Si3N4, N knock-on, β-Si3N4 structure, PKA off the threefold axes with 3 Si neighbors, 182-atom supercell, 0 K, recoil direction [0.1 -0.05 -0.05 1], 38° from the direction to a bonded neighbor, impact parameter 1.1 Å with the Si atom 1.4 Å ahead, single trajectory, PKA energy 20.6 eV by r2SCAN molecular dynamics -> kinetic energy of the primary knock-on atom at 2.72 fs 17.20 eV, kinetic energy of the primary knock-on atom at 3.45 fs 15.33 eV, kinetic energy of the primary knock-on atom at 5.06 fs 11.69 eV, kinetic energy of the primary knock-on atom at 7.81 fs 10.18 eV, kinetic energy of the primary knock-on atom at 11.77 fs 7.40 eV, kinetic energy of the primary knock-on atom at 18.28 fs 3.00 eV